First-principles data

* substrate-free ZrO2 film 8 cation layers thick, cut parallel to the (210) plane of the antipolar Pbca crystal, planes indexed using lattice constants 10.1, 5.3, 5.1 Å, after adsorption of 6 H2O on each face of the 74 Å² cell: one-shot HSE06 on r2SCAN+rVV10 orbitals and geometries (remark: this method missed its lab check; sensitive to the arrangement of H; the k-mesh can miss a band edge) IE from the bulk valence band edge (two-face mean) 7.17 eV
* free-standing (010) slab of polar orthorhombic (Pca21) Hf0.5Zr0.5O2 with 6 cation layers, polar axis c, Hf and Zr in alternate planes, 2×1 cell, bare, doped with 2 N for O and 1 O vacancy per 53 Å² cell, dopants in the second cation layer: one-shot HSE06 on r2SCAN+rVV10 orbitals and geometries (remark: not checked against measurements; the k-mesh can miss a band edge) ionization energy (IE) on the side nearer the dopant atoms 8.40 eV, IE (face away from the dopants) 8.74 eV, electron affinity of the surface near the dopants 3.79 eV, electron affinity of the far surface 4.13 eV, calculated E_gap (counting any surface states) 4.61 eV